DFT results

[DFT-r2SCAN] ordered Mg0.75Zn0.25Au in Im-3m: formation enthalpy = -0.5 eV per atom
[r2SCAN+rVV10] W17PbSe36 in P-6m2: formation enthalpy = -0.5 eV per atom
[DFT-r2SCAN] orthorhombic LuLaO3: formation enthalpy = -3.8 eV per atom
[HSE06+D3] Mo7CrF48 in Immm: formation enthalpy = -2.4 eV per atom
[DFT-r2SCAN] Cd4CaS5 in P3m1: formation enthalpy = -1.1 eV per atom
[DFT-r2SCAN] cubic Ti3Zn2O8: formation enthalpy = -2.8 eV per atom
[DFT-r2SCAN] Ba24Bi15TaO64 in R3m: formation enthalpy = -2.0 eV per atom
[DFT-r2SCAN] ZnPrRbSe3 in Cmcm: formation enthalpy = -1.6 eV per atom
[DFT-r2SCAN] Ca2PdAl3 in Cm: formation enthalpy = -0.5 eV per atom
[r2SCAN+rVV10] Bi2Hg in P-3m1: formation enthalpy = 0.1 eV per atom
[DFT-r2SCAN] TiW8 in I4/mmm: formation enthalpy = -0.1 eV per atom
[r2SCAN+rVV10] RhZnB4C16N16 in C2/m: formation enthalpy = 0.3 eV per atom
[DFT-HSE06] ordered Mg0.5Zn0.5Se0.5S0.5 in R3m: formation enthalpy = -1.2 eV per atom
[DFT-r2SCAN] NbCuK2S4 in Fddd: formation enthalpy = -1.2 eV per atom
[DFT-r2SCAN] Be2MgN2 in P-3m1: formation enthalpy = -1.2 eV per atom
[DFT-r2SCAN] Ga5Co6Fe in Cmmm: formation enthalpy = -0.2 eV per atom